tetragonal Mo₂IrNiGe₂ (001) surface [P4̄m2], 12.6 Å thick film by HSEsol → density of states within about 0.2 eV of the Fermi level 0.372 states/eV per atom, spin polarisation near the Fermi level 2.97 %, largest spin moment on one atom 1.132 μB
orthorhombic Ag₃VTe₄ [Pmn2₁], tantalum atom occupying a vanadium lattice site, on 1 of 4 sublattice sites by r²SCAN → substitution energy -0.07 eV
orthorhombic BeHgZnTe₃ (010) surface [Imm2], 4.3 Å thick film by PET-OMat-S+D3(BJ) (machine-learned potential) → surface energy 0.36 J/m²
tetragonal MnFeSn₄ [I422] by DFT-LDA → net moment 0.49 μB per atom
tetragonal Ca₃Cu₂O₄Cl₂ [I4/mmm] by r²SCAN → lattice constant a 3.847 Å, lattice constant c 21.43 Å [experimental value: a = 3.861 Å (powder)]
ScNbP [Pnma], (010) surface, 7.1 Å film by r²SCAN → surface energy 2.13 J/m²
tetragonal IrCoNi₂Al₄ (100) surface [I4mm], 6.0 Å thick film by r²SCAN → work function 4.94 eV
Ti2In5 [P4/mbm], (100) surface, 5.0 Å film by HSE → density of states within about 0.2 eV of the Fermi level 0.957 states/eV per atom
tetragonal Mg₅CdLa₈Ge₂ [I4/mmm] by r²SCAN → density 5.174 g/cm³, mean distance to the nearest neighbour 3.303 Å, lattice constant a 5.639 Å, lattice constant c 30.08 Å, mean distance from Mg to its 8 nearest neighbours 3.460 Å, mean distance from Cd to its 8 nearest neighbours 3.434 Å
rhombohedral TiCrC (112̄0) surface [R3m], 5.9 Å thick film by DFT-LDA (remark: doubtful: it includes the strain energy of another functional's geometry) → surface energy 3.38 J/m²
hexagonal MgAg₃Zn₃ [P6₃/m] by PET-MAD-S 1.6 (machine-learned potential) → elastic constant C44 28.07 GPa, Poisson's ratio (Hill average) 0.350, longitudinal speed of sound in a polycrystal 3.867 km/s, transverse speed of sound in a polycrystal 1.856 km/s, elastic Debye temperature 246.8 K
Hf3S5Te [R3] by PET-OMat-S+D3(BJ) (machine-learned potential) → volume 23.2 Å³ per atom